Simulation summary

elemental ruthenium in #194, Mn on a lattice site (Mn_Ru), supercell with 96 lattice sites
functional: DFT-r2SCAN
middle eigenvalue of the elastic dipole Pij: -1.1 eV
largest eigenvalue of the elastic dipole tensor: 0.3 eV